Computed values

Calculations on Ba3Au3Ga2 (Cmcm) with r2SCAN yield an energy of formation of -0.67 eV per atom.
Calculations on NaPbP3O9 (P-1) with r2SCAN yield an energy of formation of -2.27 eV per atom.
Calculations on Co3Ni4Ir2 (C2/m, No. 12) with r2SCAN yield an energy of formation of 0.01 eV per atom.
With r2SCAN+rVV10, we obtain for CsBeAuS2 (Cmme, No. 67) an energy of formation of -1.02 eV per atom.
With r2SCAN, we obtain for Pd15InSn4 (P4/mmm, No. 123) an energy of formation of -0.49 eV per atom.
Calculations on Rb2ZrS3 (Cmcm) with r2SCAN+rVV10 yield an energy of formation of -1.74 eV per atom.
With r2SCAN, we obtain for KLiU2S5 (I4/mcm, No. 140) an energy of formation of -1.76 eV per atom.
With r2SCAN+rVV10, we obtain for Re4Xe3O10F14 (P-1, No. 2) an energy of formation of -1.66 eV per atom.
Calculations on Rh2AuAl3 (P4/mmm) with r2SCAN yield an energy of formation of -0.86 eV per atom.
Calculations on Rb2TiSb2 (Ibam, No. 72) with r2SCAN+rVV10 yield an energy of formation of -0.57 eV per atom.
Calculations on HfZr2CoCu2Al3 (Amm2) with r2SCAN yield an energy of formation of -0.50 eV per atom.
Calculations on SrCuAl2 (Cmcm, No. 63) with r2SCAN yield an energy of formation of -0.33 eV per atom.
With r2SCAN, we obtain for TaNb2Sn (P4/mmm, No. 123) an energy of formation of -0.13 eV per atom.
Calculations on Hf5MoN6 (C2/m, No. 12) with r2SCAN yield an energy of formation of -1.64 eV per atom.
Calculations on Ba2MnS4 (Pnma, No. 62) with r2SCAN+rVV10 yield an energy of formation of -1.72 eV per atom.
With r2SCAN, we obtain for Mn6Zn2CN (P4/mmm, No. 123) an energy of formation of -0.25 eV per atom.